Within DFT (r2SCAN), ordered Sn₁.₅SiGe₀.₅N₄ (Cm, #8) (at a pressure of 10 GPa) is found to have an a-axis lattice constant of 10.23 Å, a cell parameter along the b axis of 5.976 Å, a length of lattice vector c of 5.905 Å, a crystallographic density Dx of 6.713 g/cm³, a nearest-neighbor distance averaged over all atoms of 1.888 Å and a shortest Ge–X distance (X in the first shell) of 1.903 Å. Measurements on InAs (phase not stated) at ambient pressure find a band gap of 0.36 eV (300 K, thermal band gap). Within hybrid DFT (HSE06), rock-salt indium monoarsenide (at a pressure of 1 GPa) is found to have a calculated band gap of 0.00 eV. Within PET-OMat-S (machine-learned potential), Ca₂Pd₂Sn₃Pb (Cm, #8) is found to have a minimum optical phonon frequency ω_min at the Γ point (imaginary modes negative) of 47.01 cm^-1. caesium hexachloroantimonate (CsSbCl₆) (R3̄m, #166) was studied in PET-MAD-S 1.6 (machine-learned potential), where its E_f equals -1.30 eV/atom. Nb₂CoIrNi₈ (P4̄m2, #115) (uniaxially strained by +1.6% along [100], zero transverse strain) was studied in DFT-PBEsol, where its density of states within about 0.4 eV of the Fermi energy equals 1.112 states/eV per atom, its spin polarisation in the vicinity of the Fermi level equals -28.12 %, its largest local magnetic moment (spin contribution) equals 1.480 μB, its energy difference ΔE with respect to the unstrained lattice equals 3.445 meV/atom and its uniaxial stress (tension positive) equals 6.236 GPa. Within DFT-PBEsol, ordered In₀.₂Ga₀.₈P₀.₈Sb₀.₂ (Imm2, #44) (biaxially strained by -2% in the (001) plane) is found to have an atomic volume of 22.0 Å³/atom. Within MACE-MPA-0 (machine-learned potential), MnCoZrSi₂ (I4̄m2, #119) is found to have a modulus of rigidity (Hill average) of 93.49 GPa, a VRH Young's modulus of 236.0 GPa, a stiffness matrix element C11 of 253.7 GPa, a stiffness matrix element C12 of 101.6 GPa, a stiffness matrix element C13 of 128.4 GPa and a stiffness matrix element C33 of 268.4 GPa. AlBiS (Pnma) was studied in DFT (r2SCAN), where its density of states within about 0.4 eV of the Fermi energy equals 0.209 states/eV per atom. Within r2SCAN-L, aluminium(II) oxide (AlO) (Imm2, #44) is found to have a direction-averaged hole mass mh (harmonic mean) of 1.480 m_e. Within DFT-PBEsol, Sr4AuCu3 (Pmm2) is found to have an E_f of -0.21 eV/atom. Pb5MgSe3Te3 (P3m1) was studied in DFT (r2SCAN), where its conduction-band effective mass equals 0.23 m_e. Within PET-OMat-S (machine-learned potential), ordered LaZnIn₀.₂₅Ga₀.₇₅ (Pm, #6) (remark: without LO-TO splitting) is found to have a highest Γ-point phonon frequency of 185 cm^-1. Within PBEsol+DMFT, Sn₂CrTe₆ (C2/m, #12) is found to have a calculated band gap of 0.00 eV. ordered Cs₁.₅Li₀.₅PdH₂ (Amm2, #38) was studied in vdW-DF3-opt1, where its conduction-band effective mass equals 0.36 m_e. Nb3Ag (Pm-3n) was studied in DFT (r2SCAN), where its compression modulus equals 174 GPa. Within r2SCAN+D3(BJ), BaCuTeO₆ (P3̄1m, #162) (remark: doubtful: it includes the strain energy of another functional's geometry) is found to have a total-energy difference E − E(ordered P312) of 259.9 meV/atom.